{"compound": "adsorbate-free RuAl(110)", "system": "ordered monolayer of the carboxylic acid C3H6O2 (R-COOH → RCOO* + ½ H2, R = ethyl)", "method": "optB88-vdW on rev-vdW-DF2 geometries", "remark": "not checked against measurements; r2SCAN+rVV10's magnetism here may be an artefact; a small difference, which magnifies errors", "reaction energy per additional molecule as coverage goes from 3.19 to 3.99 nm⁻² (negative if favourable) [eV]": -1.5, "reaction energy per additional molecule as coverage goes from 3.99 to 5.32 nm⁻² (negative if favourable) [eV]": -2.1}
{"compound": "clean rutile TiO2 (110) surface", "system": "ordered monolayer of the alcohol C12H26O (R-OH → RO* + H*, R = dodecyl, H* on a surface anion)", "method": "rev-vdW-DF2", "remark": "not checked against measurements; sensitive to the slab's thickness; a small difference, which magnifies errors; at one density or more, protons moved, so the layer isn't quite the equation's product", "reaction energy per additional molecule as coverage goes from 2.61 to 3.49 nm⁻² (negative if favourable) [eV]": -2.5}
{"compound": "adsorbate-free Rh(111) surface", "system": "ordered monolayer of the phosphonic acid C12H27O3P (R-PO(OH)2 → RPO3* + H2, R = dodecyl)", "method": "optB88-vdW on rev-vdW-DF2 geometries", "remark": "not checked against measurements; a small difference, which magnifies errors", "reaction energy per additional molecule as coverage goes from 3.22 to 4.02 nm⁻² (negative if favourable) [eV]": -2.6, "reaction energy per additional molecule as coverage goes from 4.02 to 4.60 nm⁻² (negative if favourable) [eV]": -1.9}
{"compound": "adsorbate-free Ta(110) surface", "system": "ordered monolayer of the carboxylic acid C8H8O2 (R-COOH → RCOO* + ½ H2, R = benzyl)", "method": "r²SCAN+rVV10 on rev-vdW-DF2 geometries", "remark": "not checked against measurements; a small difference, which magnifies errors; at one density or more, a carboxylate has bent over, and binds through its carbon too", "reaction energy per additional molecule as coverage goes from 3.72 to 4.35 nm⁻² (negative if favourable) [eV]": -2.7, "reaction energy per additional molecule as coverage goes from 4.35 to 5.21 nm⁻² (negative if favourable) [eV]": -1.4}
{"compound": "adsorbate-free ZrN(100)", "system": "ordered monolayer of the thiol C12H26S (R-SH → RS* + ½ H2, R = dodecyl)", "method": "r²SCAN+rVV10 on rev-vdW-DF2 geometries", "remark": "not checked against measurements; a small difference, which magnifies errors", "reaction energy per additional molecule as coverage goes from 3.18 to 3.82 nm⁻² (negative if favourable) [eV]": -3.4, "reaction energy per additional molecule as coverage goes from 3.82 to 4.77 nm⁻² (negative if favourable) [eV]": -2.4}
{"compound": "adsorbate-free TiN(100)", "system": "ordered monolayer of the thiol C7H8S (R-SH → RS* + ½ H2, R = benzyl)", "method": "r²SCAN+rVV10 on rev-vdW-DF2 geometries", "remark": "not checked against measurements; a small difference, which magnifies errors", "reaction energy per additional molecule as coverage goes from 3.20 to 3.74 nm⁻² (negative if favourable) [eV]": -1.7, "reaction energy per additional molecule as coverage goes from 3.74 to 4.48 nm⁻² (negative if favourable) [eV]": -1.4}
{"compound": "adsorbate-free Cu(111) surface", "system": "ordered monolayer of the alcohol C10H5F17O (R-OH → RO* + ½ H2, R = 1H,1H,2H,2H-perfluorodecyl)", "method": "optB88-vdW on rev-vdW-DF2 geometries", "remark": "not checked against measurements; a small difference, which magnifies errors", "reaction energy per additional molecule as coverage goes from 2.60 to 3.04 nm⁻² (negative if favourable) [eV]": -2.7, "reaction energy per additional molecule as coverage goes from 3.04 to 3.64 nm⁻² (negative if favourable) [eV]": -1.1}
{"compound": "Si(110) with every atop Si site capped by one H atom", "system": "ordered monolayer of the alkyne C10H18 (Si-H* + R-C≡CH → Si-CH=CHR*, R = octyl)", "method": "r²SCAN+rVV10 on rev-vdW-DF2 geometries", "remark": "not checked against measurements; a small difference, which magnifies errors", "reaction energy per additional molecule as coverage goes from 3.19 to 4.79 nm⁻² (negative if favourable) [eV]": -2.6}